We ran rev-vdW-DF2 on a 4-atom Mn cluster on Si(111), with one CH3 on each top Si atom (lowest form found, unreacted with the surface) (remark: the same calculation in r2SCAN+rVV10 missed its lab check; includes a change of depth between the clusters; rests on an intact structure that is metastable against reacting with the surface; the program warned about an electronic state; its magnetic state differs between methods) and found that its binding energy relative to separate adsorbed clusters of 2 and 2 atoms (positive if bound) is -1.86 eV.